First-principles data

Calculations on F substituting for O (next to 2 Nb and 1 Ru) in RuNbO4 in Cmmm (1 in 16) with DFT-PBEsol yield a near-Fermi-level density of states (DOS, window half-width ≈ 0.4 eV) of 0.567 states/eV per atom.